Simulation summary

At the HSE06 level, a neutral aluminum vacancy defect (site 1 of 3) in ordered In₀.₂₅Al₀.₇₅As (I2₁2₁2₁, orthorhombic) (32-atom cell, chemical potentials of the pure elements) (remark: doubtful: it includes the strain energy of another functional's geometry) shows a formation energy of 4.9 eV. According to HSE06, a mercury substitutional on aluminum in Ta₃AlC₂ MAX phase (dopant: Hg, 25%) has a density of states within about 0.4 eV of the Fermi level of 0.235 states/eV per atom. At the SOGGA level, WIr3 (Pm-3m) shows a density of states within about 0.2 eV of the Fermi level of 0.676 states/eV per atom and a mean Fermi velocity of 4.698 10⁵ m/s. At the HSE06 level, Ba2 Cu1 O6 Te1 (C2/m, monoclinic) shows a calculated gap between filled and empty levels of 2.845 eV and a largest spin moment on one atom of 0.753 μB.